otherwise H-terminated 4H-SiC(11-20), reaction CH3* + H* → CH4(g) (recombinative desorption) at two bonded surface atoms (Si-CH3 and C-H), periodic surface cell, 1.07 nm² by r2SCAN+rVV10 (remark: not checked against measurements) -> reaction energy to the separated products 2.75 eV, reaction energy with products still adsorbed 2.56 eV, desorption energy of the gaseous product 0.19 eV
reaction tmm* + O* → CH2C(CH)CH2* + OH* on Ru(10-11), tmm: trimethylenemethane by rev-vdW-DF2 -> C-H bond length in the transition state (breaking bond) 1.49 Å, transition-state H–O distance for the bond being formed 1.28 Å, abs(ν_imag) at the TS, rigid slab 1631 1/cm, net Bader charge of the adsorbate at the transition state -1.21 e, ΔE_ZPE‡ for the forward reaction -0.14 eV
In_Ni defect 0.5 Å beneath the Ni/Si-terminated (111) surface of NiSi, lattice constants ordered b < a < c by rev-vdW-DF2 (remark: a host atom moved far off its site) -> vertical offset of In above the highest atoms of the clean substrate 0.01 Å, off-site relaxation distance of indium 0.68 Å, d_min(In–Ni) 2.62 Å, d_min(In–Si) 2.69 Å, net Bader charge of In 0.38 e, max. host atom displacement 1.30 Å
bare Au(111), ordered monolayer of the thiol C18H38S (R-SH → RS* + ½ H2, R = octadecyl) by BEEF-vdW on rev-vdW-DF2 geometries (remark: not checked against measurements; without the metal adatoms that real thiolates bind; without the herringbone reconstruction; a small difference, which magnifies errors) -> energy change per molecule added on taking the packing density from 3.92 to 4.58 per nm² (negative if energy is released) -2.1 eV, energy change per molecule added on taking the packing density from 4.58 to 5.49 per nm² (negative if energy is released) 0.5 eV
bare Cu(111), reaction OctSH → SH* + C8H17* (OctSH = 1-octanethiol), 1.48 nm² cell by r2SCAN+rVV10 (remark: this method missed its lab check on barriers) -> activation barrier relative to the adsorbed state 0.99 eV, apparent activation energy relative to the separated reactants -0.65 eV
clean (110) surface of molybdenum, Hf atom (in C10H9ClHf; bonded to 10 C and Cl, and to 3 Mo of the surface) of reacted HfCp2Cl2 (split into C10H9ClHf (on Mo), H (on Mo) and Cl (on Mo)), θ = 0.89 nm⁻² by r2SCAN+rVV10 (remark: other products may be lower) -> shortest Hf–C bond 2.46 Å, max. Hf-C bond distance 2.63 Å, internuclear distance of the hafnium-chlorine bond 2.73 Å, shortest Hf–Mo_surf bond distance 2.84 Å, length of the longest bond from hafnium to surface molybdenum 3.33 Å, z − z(top heavy atom of the adsorbate-free surface) 2.5 Å
low-density a-InGaZnO₄ (ρ = 5.53 g/cm³), Ga atom (bonded to 5 O; 3.76 Å from the defect) at an O vacancy holding one H (charge +1; as H on metal; the missing O was bonded to 1 Ga and 3 Zn; nearest metals Ga at 1.9 Å, Zn at 2.1 Å, Zn at 2.7 Å, Zn at 3.3 Å and Zn at 3.4 Å) by DFT (r2SCAN) (remark: not checked against measurements; a learned potential made the glass; without the cell's charged background, about 0.2 eV higher per unit of positive charge; with the core hole its sign may differ) -> Ga 1s binding energy shift in the initial-state approximation, relative to the Ga mean in the pristine film -0.45 eV, ΔE_B(Ga 1s, initial state) with respect to the same site in the defect-free cell -0.10 eV
Al(CH₃)ClI adsorbed on the Al/Sc-terminated Al₃Sc(111) surface by RPBE//rev-vdW-DF2 (remark: the same calculation in rev-vdW-DF2 missed its lab check on binding energies; some starts fell apart, so it may be short-lived) -> harmonic ΔG_ads at 200 °C, 10 Pa 0.28 eV, harmonic ΔG_ads at 300 °C, 10 Pa 0.55 eV, harmonic ΔG_ads at 400 °C, 10 Pa 0.81 eV
cyclo[CH₂CH₂CH₂CH₂CH](ads) on NiAl(110), Al/Ni-terminated by RPBE//rev-vdW-DF2 (remark: the same calculation in rev-vdW-DF2 missed its lab check) -> ΔE_f [CH₄(g)/H₂(g) reference] 5.57 eV
polar orthorhombic (Pca21) HfO2 with V on 3.12% of the cation sites and N on 1.56% of the anion sites, stress-free, one quasi-random Hf31VO63N cell, uniform polarization reversal with the polar and spacer layers swapping roles by r2SCAN+rVV10 -> mean anion displacement relative to the cations 0.546 Å, anion effective charge Z_eff averaged over its displacement -1.94 e
cubic In₂O₃, Al_In–C_O complex, charge +2, C1 symmetry, local vibrational mode: the 2nd highest of 7, an asymmetric O-C-O stretch by RPBE at r2SCAN's lattice (remark: its lab check passed, but had no case like this; the structure may be metastable in r2SCAN) -> harmonic frequency 1348 1/cm
fourth transition state in the aqueous cleavage of the B-N bond of B(NH2)(OH)-NHB(NH2)2 (a cluster model of boron nitride) by HF2⁻, 3 further explicit waters, etchant at 1 mol/L, associative path; at this point: B-N breaks by B3LYP-D4/C-PCM -> B-N bond distance (bond to the leaving group) 2.263 Å, absolute value of the imaginary frequency 186 1/cm